First-principles data

C4H12F10N2Th2 (P2_1/c, #14)
functional: r²SCAN+rVV10
electron effective mass along [010]: 11 mₑ
c-axis electron effective mass: 38 mₑ

Hf2Se3S (Pmn2_1, #31)
functional: r²SCAN+rVV10
electron effective mass along [010]: 0.37 mₑ
electron effective mass along a: 0.63 mₑ
c-axis electron effective mass: 24 mₑ

paraelectric hexagonal YMnO3 (P63/mmc)
functional: r²SCAN+U
in-plane electron effective mass m*_ab: 0.63 mₑ
c-axis electron effective mass: 27 mₑ

NaLa2USe6 (R3, #146)
functional: r²SCAN+rVV10
in-plane electron effective mass m*_ab: 8.4 mₑ

BeZnSi2P4 (I-4, #82)
functional: DFT (r2SCAN)
in-plane electron effective mass m*_ab: 0.37 mₑ
c-axis electron effective mass: 0.35 mₑ

NaErP4O12 (P21/c)
functional: DFT (r2SCAN)
effective mass m_n* for electrons 3° away from the a axis: 0.52 mₑ
electron effective mass along [010]: 0.54 mₑ
m_e* (3° from c*): 0.55 mₑ

RbTlBr2 (P4/mmm, #123)
functional: r²SCAN+rVV10
in-plane electron effective mass m*_ab: 0.31 mₑ
c-axis electron effective mass: 0.23 mₑ

Na3Y3PdO8 (R-3m, #166)
functional: DFT (r2SCAN)
in-plane electron effective mass m*_ab: 1.0 mₑ
c-axis electron effective mass: 1.5 mₑ